Zr₂VSe₆ (R-3)
functional: r2SCAN+D3(BJ)
volume per atom: 24 A^3/atom